Simulation summary

| compound | symmetry | functional | energy separation ΔE to the next valence band [eV] |
|---|---|---|---|
| Sr3Ga3N5 | P-1 | r2SCAN | 0.13 |